Compound	Space group	System	Theory	Remark	Result
orthorhombic Ni5PdFe2	Pbam	+0.5% biaxial strain in the (001) plane	DFT-PBEsol	-	net magnetic moment 1.2 μB per atom
cubic AsTe	Fm-3m	-	DFT (LDA)	-	density of states within about 0.2 eV of the Fermi level 0.494 states/eV per atom; mean Fermi velocity 15.78 10⁵ m/s
orthorhombic Pt5PdFe3Mn	Pmm2	on the lattice of MnFe3PdNi5	DFT (LDA)	doubtful	net magnetic moment 0.4 μB per atom
tetragonal CdMgCs2P2	P-4m2	-	HLE17	doubtful	hole mass (harmonic mean over directions) 0.817 m_e
COTe	R3m	-	r2SCAN+D3(BJ)	-	volume 27 Å³ per atom
monoclinic LiKRbAs	P2_1/m	-	PET-OMat-S (machine-learned potential)	-	volume 33 Å³ per atom
TiNbMoCu	Pmmm	+1.5% biaxial strain in the (001) plane	SevenNet-l3i5 (machine-learned potential)	-	energy relative to the unstrained cell 2.478 meV/atom; mean in-plane stress, positive in tension 1.637 GPa
orthorhombic BrI	Cmcm	-	optPBE-vdW	doubtful: it relaxed to a cell whose proportions differ from the given one's by over 8%	mean electron effective mass 0.82 electron masses
hexagonal Zr3Hf3GeSi2	P-62m	+1.5% biaxial strain in the (11-20) plane, other dimensions held	DFT-r2SCAN	-	density of states within about 0.2 eV of the Fermi level 0.501 states/eV per atom; energy relative to the unstrained cell 8.401 meV/atom; mean in-plane stress, positive in tension 4.358 GPa
rhombohedral Zr7HfC4P	R3m	-	DFT-r2SCAN	-	volume 17 Å³ per atom
orthorhombic AlV3N	Cmcm	-	r2SCAN+rVV10	-	density of states within about 0.2 eV of the Fermi level 0.818 states/eV per atom
monoclinic Co4Ir4Si3Ge	Pm	-	DFT-r2SCAN	-	density 12.93 g/cm³; mean distance to the nearest neighbour 2.401 Å; lattice constant a 5.157 Å; lattice constant b 3.911 Å; lattice constant c 7.396 Å; β of the conventional cell 90.30 °
hexagonal CoZr2As2	P6_3/mmc	-	DFT-HSE06	-	net magnetic moment 0.2 μB per atom
monoclinic C8H2Cl4O4	C2/m	at 6 GPa	HSE06+D3	doubtful	mean electron effective mass 1.92 electron masses
tetragonal CaCu2GeTe4	I-42m	-	DFT-PBEsol	-	calculated smallest direct gap 0.670 eV
Heusler Co2MnGa	Fm-3m	+2.4% biaxial strain in the (001) plane	DFT-PBEsol	-	density 8.829 g/cm³; mean distance to the nearest neighbour 2.457 Å; shortest distance from Mn to its first shell of neighbours 2.457 Å; longest distance from Mn to its first shell of neighbours 2.457 Å; strain normal to the (001) plane -2.823 %